CuHg4 in Im-3m, No. 229 was studied in DFT (r2SCAN), where its energy of formation equals 0.05 eV/atom.
Within DFT (r2SCAN), CuPt2Zn in Fm-3m, No. 225 is found to have an energy of formation of -0.41 eV/atom.
Within DFT-PBEsol, KMoO6V in Cc, No. 9 is found to have an energy of formation of -2.20 eV/atom.
AuNa2Sn3 in P63/mmc, No. 194 was studied in DFT-PBEsol, where its energy of formation equals -0.28 eV/atom.
Ca3Ga2Ge in Cmcm, No. 63 was studied in r2SCAN+rVV10, where its energy of formation equals -0.64 eV/atom.
Ho2ZnTiO6 in P21/c was studied in DFT-PBEsol, where its energy of formation equals -3.09 eV/atom.
Cu10KSe2 in P4/mmm, No. 123 was studied in DFT (r2SCAN), where its energy of formation equals -0.21 eV/atom.
AuAlSiSe4 in I-4 was studied in DFT (r2SCAN), where its energy of formation equals -0.54 eV/atom.
CN3P in R-3c, No. 167 was studied in hybrid DFT (HSE06), where its energy of formation equals 0.23 eV/atom.
VO(AsO4) in C2/m was studied in r2SCAN+rVV10, where its energy of formation equals -1.87 eV/atom.
CaGaSi in P63/mmc, No. 194 was studied in DFT (r2SCAN), where its energy of formation equals -0.53 eV/atom.
vanadium dioxide fluoride in Cc, No. 9 (treated as non-magnetic) was studied in r2SCAN+rVV10, where its energy of formation equals -2.62 eV/atom.
AgLaS4Si in I-4, No. 82 was studied in r2SCAN+rVV10, where its energy of formation equals -1.29 eV/atom.
MnNiAs2 in P-3m1 was studied in DFT (r2SCAN), where its energy of formation equals -0.35 eV/atom.
Within DFT (r2SCAN), LiAlMo2O8 in C2 is found to have an energy of formation of -2.37 eV/atom.
Within r2SCAN+rVV10, NaBeSnF7 in P21/c is found to have an energy of formation of -3.00 eV/atom.
Within r2SCAN+rVV10, As5Li11Si6Te22 in C2, No. 5 is found to have an energy of formation of -0.43 eV/atom.
Within r2SCAN+rVV10, CsKSe3 in Cmc21, No. 36 is found to have an energy of formation of -0.95 eV/atom.
Mo2O6Pb in P4/mmm, No. 123 was studied in DFT (r2SCAN), where its energy of formation equals -1.94 eV/atom.
Be3Nb2 in Fdd2, No. 43 was studied in DFT (r2SCAN), where its energy of formation equals -0.18 eV/atom.
CF4La2N2 in R-3m, No. 166 was studied in DFT (r2SCAN), where its energy of formation equals -3.01 eV/atom.
Within r2SCAN+rVV10, Au3Si3P5 in Cm is found to have an energy of formation of -0.12 eV/atom.
Within hybrid DFT (HSE06), SrZnAsH in P3m1 is found to have an energy of formation of -0.79 eV/atom.
Within DFT (LDA), Cu2SnZr in P63/mmc, No. 194 is found to have an energy of formation of -0.34 eV/atom.